First-principles data

DFT (r2SCAN) gives the (001) surface of La6CN2 (P-1) (8.3 Å film) a work function of 2.61 eV.